Calculated properties

compound; case; method; remark; energy of formation from the perovskites, 0.875 CaTiO3 + 0.125 CaZrO3 [meV per formula unit]
Zr-doped CaTiO3 perovskite (1 Zr replacing Ti per 8 f.u.); zero applied stress; HSE06 on r2SCAN+rVV10 geometries; not checked against measurements; 37.5